DFT results

| crystal | case | theory | remark | E − E_min (E_min: lowest energy found for this film) [meV per cation] |
|---|---|---|---|---|
| slab model of the orthorhombic Pca21 ZrO2 (101) surface (free-standing, 8 cation layers) | polar axis: c, adsorbed NH3: 1 per face, cell area: 37 Å² | r2SCAN+rVV10 | not checked against measurements; includes the effect of the field from its faces' net charge; it may have no barrier to the lower form; only metastable | 50 |
| a free-standing (011) film of 8 cation layers cut from polar orthorhombic (Pca21) HfO2 | polar axis c, with 3 NH3 taken up on each face per 37 Å² cell | r2SCAN+rVV10 | not checked against measurements; includes the effect of the field from its faces' net charge; it may have no barrier to the lower form; only metastable | 3 |